First-principles data

1. hexagonal MgZnAsF (space group P6̄m2): GGA-PBE (remark: doubtful: so small a gap may close between the k-points) calculated band gap 0.03 eV
2. tetragonal Ta₃GeO₈ (space group I4̄2m): GGA-PBEsol calculated band gap 0.00 eV
3. orthorhombic ordered Zr₀.₂₅Ti₀.₇₅S₂ (space group C222), (001) biaxial strain, ε = -1.5%: GGA-PBE calculated band gap 0.00 eV
4. orthorhombic CsCNO (space group Pnma): GGA-PBEsol calculated band gap 4.48 eV
5. monoclinic Nb₂WVO₈ (space group C2/m): HSE06 hybrid DFT (remark: not the ground state) calculated band gap 0.00 eV
6. tetragonal Bi₂ScAlO₆ (space group P4/mmm), external pressure of 6 GPa: PBE0 calculated band gap 2.61 eV
7. cubic ZnSO₄ (space group F4̄3m): GW (G0W0 from PBE) calculated band gap 7.92 eV
8. 4H-ZnS, initial symmetry P63mc, configuration 2: HSE06@PBE calculated band gap 3.35 eV; vs experimental value: band gap = 3.85 eV (4H)
9. tetragonal RuCu₃ (space group P4/mmm), +3% shear deformation between [110] and [001]: GGA-PBEsol calculated band gap 0.00 eV
10. Ti2SiGe (space group Pmmm), -3% uniaxial strain along [001]: revTPSS calculated band gap 0.00 eV
11. trigonal PbHgI₄ (space group P3m1): PBE0@PBE calculated band gap 2.68 eV
12. AgCuPdSn (space group F-43m): rSCAN calculated band gap 0.00 eV
13. trigonal Nb₃CP₂ (space group P3̄m1): GGA-PBEsol calculated band gap 0.00 eV
14. tetragonal CsY₂CAs (space group P4mm), (001) biaxial strain, ε = -0.5%: HSE06@PBE calculated band gap 1.17 eV
15. rhombohedral InF₃ (space group R3̄c): PBE0@PBE calculated band gap 7.17 eV; vs experimental value: band gap = 8.2 eV
16. monoclinic ordered W₀.₃₇₅Mo₀.₆₂₅N (space group C2/m), under uniaxial strain of -1% in the [001] direction: GGA-PBEsol calculated band gap 0.00 eV
17. orthorhombic HfZrN (space group Pmn2₁): GGA-PBE calculated band gap 0.00 eV
18. WSe₂, two-dimensional (2D) nanosheet, under an in-plane biaxial strain of +0.5%: r²SCAN+rVV10 calculated band gap 1.62 eV
19. wurtzite AlN (space group P6₃mc), +1% biaxial strain in (101̄0), no Poisson relaxation: B3LYP calculated band gap 5.84 eV; vs experimental value: unstrained AlN (P63mc): band gap = 6.1 eV (direct)
20. perovskite KTaO₃: HSE06@PBE calculated band gap 3.89 eV; vs experimental value: band gap = 3.57 eV (cubic perovskite, electroreflectance)
21. tetragonal NaLaSn₂O₆ (space group P4/mmm), external pressure of 9 GPa: PW91 calculated band gap 2.03 eV
22. trigonal MoSnSi (space group P3₂12): HSE06@PBE calculated band gap 0.56 eV
23. trigonal TiSn₂SSe₅ (space group P3m1), under uniaxial strain of +3% in the [112̄0] direction: HSE03 calculated band gap 0.54 eV
24. hexagonal ordered Al₀.₅In₀.₅N (space group P6̄m2): r2SCAN meta-GGA calculated band gap 0.30 eV; vs experimental value: Al0.5In0.5N (alloy, wurtzite, P63mc): optical gap = 2.56 eV (film, sputtered on sapphire, degenerate n-type 10^20-10^21 cm-3, Burstein-Moss shifted)
25. rhombohedral CuSbS₂ (space group R3m): rVV10 calculated band gap 0.00 eV; vs experimental value: CuSbS2 (phase not stated): band gap = 1.55 eV (300 K, indirect, optical absorption)
26. orthorhombic HfNbW₂Mo₂ (space group Imm2): DFT-LDA calculated band gap 0.00 eV
27. zinc-blende InSb, under uniaxial strain of -2% in the [001] direction: optB88-vdW calculated band gap 0.00 eV; vs experimental value: unstrained InSb (ZnS type, F-43m): band gap = 0.17 eV (298 K)
28. monoclinic WMoS₃Se (space group Cm), +3% biaxial strain in (100), no Poisson relaxation: PBE+D3(BJ) calculated band gap 0.33 eV
29. orthorhombic Fe₉PtSn₂ (space group Cmmm), under uniaxial strain of +3.6% in the [100] direction: GGA-PBE calculated band gap 0.00 eV
30. TaNbAsP (space group Imm2), -1.6% biaxial strain in the (100) plane: GGA-PBE calculated band gap 0.00 eV
31. rhombohedral GaScAl₂O₆ (space group R3), (0001) biaxial strain, ε = -0.75%: DFT-LDA calculated band gap 4.72 eV
32. orthorhombic VTa₃Si₄ (space group Pmmm): GGA-PBE calculated band gap 0.00 eV